Simulation summary

HSE06 run on GaTeS in Cmcm, at 4.5 GPa finished: mean atomic volume = 22 Å^3/atom
r2SCAN+SOC run on PtWZr6 in I4/mmm, at 4.5 GPa finished: mean atomic volume = 20 Å^3/atom